Compound & System & Functional & Remark & ΔE$_B$(In 3d5/2) relative to the substrate line [eV] \\
\hline
clean surface of InGaZnO$_4$ in the amorphous phase & In atom (bonded to 2 C and N, and to O of the surface) of intact adsorbed (3-dimethylaminopropyl)dimethylindium, surface coverage 0.86 nm⁻² & PBEsol ΔSCF on r2SCAN+rVV10 geometries & its lab check passed, but had no case like this; one small patch, and a learned potential made the glass; partly dissociated, with a bond stretched by over 18%; at best metastable, as a reacted form is lower & 0.47 \\